Computed values

AlFeGe (I4mm)
functional: mBEEF
average DOS within approximately ±0.4 eV of the Fermi level: 0.174 states/eV per atom
spin polarization near the Fermi level: 96.57 %
largest local magnetic moment (spin contribution): 1.234 Bohr magnetons

Ga$_6$AuLa (P4/mmm)
functional: DFT-HSE06
average DOS within approximately ±0.4 eV of the Fermi level: 0.203 states/eV per atom

Ga$_2$Ca$_3$Ge$_4$ (C2/m), Al incorporated on the Ge sublattice ($\mathrm{Al_{Ge}}$) (next to 1 Ga and 2 Ge), 1/12 substitution
functional: DFT-PBEsol
average DOS within approximately ±0.4 eV of the Fermi level: 0.262 states/eV per atom

CaCu2O3 (Pmmn)
functional: DFT-HSE06
average DOS within approximately ±0.4 eV of the Fermi level: 0.185 states/eV per atom

RuMo$_2$NbN$_4$ (P3m1), neutral Ru-on-Mo antisite defect ($\mathrm{Ru_{Mo}}$) (site 2 of 2), 32-site supercell
functional: optB88-vdW
average DOS within approximately ±0.4 eV of the Fermi level: 0.537 states/eV per atom

AlWNbTi (F$\bar{4}$3m), neutral Ti-on-W antisite defect ($\mathrm{Ti_{W}}$), 32-site supercell
functional: TPSS
average DOS within approximately ±0.4 eV of the Fermi level: 0.716 states/eV per atom

ThCr2Si2-type LaCo2P2 (I4/mmm), Ni substituting for Co, 25% Ni
functional: r²SCAN+rVV10
average DOS within approximately ±0.4 eV of the Fermi level: 0.551 states/eV per atom
net spin magnetic moment per cell: 3.12 Bohr magnetons
largest local magnetic moment (spin contribution): 0.933 Bohr magnetons

V$_8$Ta$_3$Ti (P3m1), neutral vanadium vacancy ($\mathrm{Vac_{V}}$) (site 2 of 4), 36-site supercell
functional: DFT-PBEsol
average DOS within approximately ±0.4 eV of the Fermi level: 1.187 states/eV per atom

RhIr$_2$W (Amm2), neutral Rh-on-W antisite defect ($\mathrm{Rh_{W}}$) (site 2 of 2), 32-site supercell
functional: HSE12s
average DOS within approximately ±0.4 eV of the Fermi level: 0.590 states/eV per atom

Mo$_5$Sc (Cmmm), neutral Sc vacancy ($\mathrm{V_{Sc}}$), 36-site supercell
functional: DFT-r2SCAN
average DOS within approximately ±0.4 eV of the Fermi level: 0.728 states/eV per atom

CuMgCa (P31m), neutral Ca interstitial ($\mathrm{Ca_{i}}$), 27-site supercell
functional: DFT-HSE06
average DOS within approximately ±0.4 eV of the Fermi level: 0.483 states/eV per atom

Pt$_6$Co$_5$Fe (P4/mmm), Mn incorporated on the Co sublattice ($\mathrm{Mn_{Co}}$) (site 2 of 3), dopant: Mn, 10%
functional: DFT-r2SCAN
average DOS within approximately ±0.4 eV of the Fermi level: 0.736 states/eV per atom
spin polarization near the Fermi level: -54.06 %
net spin magnetic moment per cell: 32.4 Bohr magnetons
largest local magnetic moment (spin contribution): 3.784 Bohr magnetons

Al$_3$Ag$_2$Cu$_2$ (P1)
functional: DFT (LDA)
average DOS within approximately ±0.4 eV of the Fermi level: 0.278 states/eV per atom
mixing enthalpy with respect to R3 Ag$_4$Al$_3$ and R3 Cu$_4$Al$_3$: 26.01 meV atom⁻¹

InAg$_7$ (Fm$\bar{3}$m)
functional: BEEF-vdW
average DOS within approximately ±0.4 eV of the Fermi level: 0.244 states/eV per atom

InPt$_6$Ti (P4/mmm), neutral In vacancy ($\mathrm{V_{In}}$), 32-site supercell
functional: DFT-r2SCAN
average DOS within approximately ±0.4 eV of the Fermi level: 0.592 states/eV per atom

Pd2Sn (Pnma), Pb substituting for Sn, 1 in 8
functional: DFT-r2SCAN
average DOS within approximately ±0.4 eV of the Fermi level: 0.342 states/eV per atom

BaPd2GeAs (I4/mmm)
functional: DFT-PBEsol
average DOS within approximately ±0.4 eV of the Fermi level: 0.471 states/eV per atom

Pd$_4$ScAs$_2$ (P4$_2$/mnm)
functional: DFT-r2SCAN
average DOS within approximately ±0.4 eV of the Fermi level: 0.533 states/eV per atom

Ti$_3$C$_2$N (C2/m), Mo incorporated on the Ti sublattice ($\mathrm{Mo_{Ti}}$) (site 2 of 2), 1/15 substitution
functional: r²SCAN+D3(BJ)-ATM+SOC
average DOS within approximately ±0.4 eV of the Fermi level: 0.283 states/eV per atom

FeMnLaSi$_2$ (I$\bar{4}$m2), neutral Fe-on-Si antisite defect ($\mathrm{Fe_{Si}}$), 25-site supercell
functional: DFT-PBEsol
average DOS within approximately ±0.4 eV of the Fermi level: 0.849 states/eV per atom
spin polarization near the Fermi level: -15.83 %
net spin magnetic moment per cell: 12.67 Bohr magnetons
largest local magnetic moment (spin contribution): 2.078 Bohr magnetons

LaYPd4Al2 (P-6m2), neutral Y-on-Pd antisite (11-fold site), 32-atom cell
functional: DFT-PBEsol
average DOS within approximately ±0.4 eV of the Fermi level: 0.580 states/eV per atom

anti-Th3P4-type Y$_4$Sb$_3$
functional: DFT-PBEsol
average DOS within approximately ±0.4 eV of the Fermi level: 0.869 states/eV per atom

Al$_3$CoTa$_2$ (R$\bar{3}$m), Ti incorporated on the Ta sublattice ($\mathrm{Ti_{Ta}}$), 1/8 substitution
functional: r²SCAN+SOC
average DOS within approximately ±0.4 eV of the Fermi level: 0.732 states/eV per atom

TlHf$_2$C MAX phase, Ag incorporated on the Tl sublattice ($\mathrm{Ag_{Tl}}$), 1/8 substitution
functional: r²SCAN+SOC
average DOS within approximately ±0.4 eV of the Fermi level: 0.345 states/eV per atom